Q: What does r2SCAN give for a dilute F solute on C's site in Mo2C in Pbcn?
A: The ΔH_sol at saturation is 4.45 eV and the solute relaxation volume is 4.6 Å³ per solute atom.

Task: estimate the r2SCAN result for a dilute Si impurity in L12 ScAl₃ in Pm3̄m (remark: it replaces Al).
Answer: ΔH_sol at saturation 0.38 eV and solute relaxation volume -3.6 Å³ per solute atom

Q: What does r2SCAN give for a dilute Zn impurity in Mn₂Ge in P6₃/mmc (remark: it replaces Ge)?
A: The ΔH_sol at saturation is -0.12 eV and the solute relaxation volume is -0.1 Å³ per solute atom.

Task: estimate the r2SCAN result for a dilute Sb impurity in MnP-type NiGe (remark: it replaces Ge).
Answer: ΔH_sol at saturation 0.61 eV and solute relaxation volume 7.6 Å³ per solute atom

Task: estimate the r2SCAN result for a dilute Ir impurity in Ti₈GeSi₇ in P1̄ (remark: it replaces Ge).
Answer: ΔH_sol at saturation 1.88 eV and solute relaxation volume 4.0 Å³ per solute atom

Q: What does r2SCAN give for a dilute La impurity in orthorhombic Ag₃Sn (remark: it replaces Ag)?
A: The ΔH_sol at saturation is 1.72 eV and the solute relaxation volume is 25.6 Å³ per solute atom.

Task: estimate the r2SCAN result for a dilute Mn impurity in MgNi₂Sn in Fm3̄m (remark: it replaces Mg).
Answer: ΔH_sol at saturation 0.29 eV, solute relaxation volume -2.2 Å³ per solute atom and magnetic moment of the solute atom 3.8 μB

Task: estimate the r2SCAN result for a dilute Fe solute in Co2Si in Pnma (remark: it replaces Co).
Answer: ΔH_sol at saturation 0.73 eV, solute relaxation volume 2.1 Å³ per solute atom and magnetic moment of the solute atom 2.7 μB

Q: What does r2SCAN give for a dilute Cu impurity in Ta₄C₃N in Pm3̄m (remark: it replaces Ta)?
A: The ΔH_sol at saturation is 1.36 eV, the solute relaxation volume is -0.8 Å³ per solute atom and the strongest impurity–vacancy binding energy (vacancy on a neighbouring site) is 0.50 eV.

Task: estimate the r2SCAN result for a dilute Ca impurity in eta-AuSn₄ in Ccce (remark: it replaces Sn).
Answer: ΔH_sol at saturation 0.41 eV and solute relaxation volume 4.2 Å³ per solute atom

Q: What does r2SCAN give for a dilute Al impurity in TiW in Fd3̄m (remark: it replaces Ti)?
A: The ΔH_sol at saturation is 0.52 eV and the solute relaxation volume is -1.8 Å³ per solute atom.

Q: What does r2SCAN give for a dilute As impurity in ZrSi₂ in Cmcm (remark: it replaces Si)?
A: The ΔH_sol at saturation is 0.75 eV and the solute relaxation volume is 3.7 Å³ per solute atom.

Task: estimate the r2SCAN result for a dilute Sn impurity in Hf₃Al₃N in Fd3̄m (remark: it replaces Al).
Answer: ΔH_sol at saturation 0.95 eV and solute relaxation volume 5.2 Å³ per solute atom

Task: estimate the r2SCAN result for a dilute Al impurity in YB₁₂ in Fm3̄m (remark: it replaces Y).
Answer: ΔH_sol at saturation 3.23 eV, solute relaxation volume -3.0 Å³ per solute atom and strongest impurity–vacancy binding energy (vacancy on a neighbouring site) 0.80 eV

Q: What does r2SCAN give for dilute boron substituting for silicon (BSi) in Ti₄GeSi₇ in P1̄?
A: The ΔH_sol at saturation is 1.27 eV and the solute relaxation volume is -7.0 Å³ per solute atom.

Task: estimate the r2SCAN result for a dilute Al impurity in L21 Rh₂CuSn (remark: it replaces Cu).
Answer: ΔH_sol at saturation -0.15 eV and solute relaxation volume 1.5 Å³ per solute atom

Q: What does r2SCAN give for a dilute P impurity in τ4-FeAl₃Si₂ in Pbcn (remark: it replaces Si)?
A: The ΔH_sol at saturation is 1.14 eV and the solute relaxation volume is -1.2 Å³ per solute atom.

Q: What does r²SCAN+rVV10 give for a dilute Te impurity in InBi in P4/nmm (remark: it replaces Bi)?
A: The ΔH_sol at saturation is 0.20 eV and the solute relaxation volume is 5.5 Å³ per solute atom.

Q: What does r2SCAN give for a dilute Hf impurity in Pt₂Sn₃ in P6₃/mmc (remark: it replaces Sn)?
A: The ΔH_sol at saturation is 0.74 eV and the solute relaxation volume is -0.7 Å³ per solute atom.

Task: estimate the r2SCAN result for a dilute Cu impurity in V₂GaC in P6₃/mmc (remark: it replaces Ga).
Answer: ΔH_sol at saturation 0.24 eV and solute relaxation volume -1.3 Å³ per solute atom

Task: estimate the r2SCAN result for a dilute Cu impurity in HfPdSb in Pnma (remark: it replaces Sb).
Answer: ΔH_sol at saturation -0.15 eV and solute relaxation volume -6.3 Å³ per solute atom

Q: What does r2SCAN give for a dilute Mn impurity in CaIr₃Si₇ in R3̄c (remark: it replaces Ca)?
A: The ΔH_sol at saturation is 0.80 eV, the solute relaxation volume is -6.1 Å³ per solute atom and the magnetic moment of the solute atom is 4.2 μB.

Q: What does r2SCAN give for a dilute Cu impurity in Ni2In-type MnPtGa (remark: it replaces Pt)?
A: The ΔH_sol at saturation is 0.07 eV and the solute relaxation volume is -3.1 Å³ per solute atom.

Q: What does r2SCAN give for a dilute Ru impurity in kagome FeSn in P6/mmm (remark: it replaces Fe)?
A: The ΔH_sol at saturation is 0.16 eV, the solute relaxation volume is 3.7 Å³ per solute atom and the magnetic moment of the solute atom is 0.5 μB.

Task: estimate the r2SCAN result for a dilute S impurity in Ti₅MoN₆ in C2/m (remark: it replaces N).
Answer: ΔH_sol at saturation 2.93 eV and solute relaxation volume 11.5 Å³ per solute atom

Task: estimate the r2SCAN result for a dilute O solute on B's site in AlB2-type TaB2 in P6/mmm.
Answer: ΔH_sol at saturation 5.88 eV, solute relaxation volume 4.2 Å³ per solute atom and strongest impurity–vacancy binding energy (vacancy on a neighbouring site) 2.03 eV

Q: What does r2SCAN give for a dilute Mn impurity in CaIrZn₃ in P4/nmm (remark: it replaces Zn)?
A: The ΔH_sol at saturation is 0.58 eV, the solute relaxation volume is 1.3 Å³ per solute atom and the magnetic moment of the solute atom is 4.0 μB.

Q: What does r2SCAN give for a dilute Nb impurity in B2 NiAl (remark: it replaces Al)?
A: The ΔH_sol at saturation is 0.66 eV and the solute relaxation volume is 7.3 Å³ per solute atom.

Task: estimate the r2SCAN result for a dilute S impurity in L12 Ni₃Pt (remark: it replaces Pt).
Answer: ΔH_sol at saturation 1.51 eV, solute relaxation volume -1.8 Å³ per solute atom and magnetic moment of the solute atom 0.1 μB

Task: estimate the r2SCAN result for a dilute V impurity in HfTi₇N₈ in Fm3̄m (remark: it replaces Hf).
Answer: ΔH_sol at saturation -0.17 eV, solute relaxation volume -5.2 Å³ per solute atom and magnetic moment of the solute atom 1.4 μB

Q: What does r2SCAN give for a dilute Si impurity in YNi₄As₂ in P4₂/mnm (remark: it replaces As)?
A: The ΔH_sol at saturation is 0.71 eV and the solute relaxation volume is -2.2 Å³ per solute atom.

Task: estimate the r2SCAN result for a dilute Ni solute in ErCd3 in Cmcm (remark: it replaces Cd).
Answer: ΔH_sol at saturation 0.83 eV and solute relaxation volume -11.3 Å³ per solute atom